Simulation summary

1. CuSr2LiO4 (P4/mmm, tetragonal): PBEsol+DMFT largest lasting moment of a d shell in the paramagnet 0.017 μB, largest instantaneous moment of a d shell 0.805 μB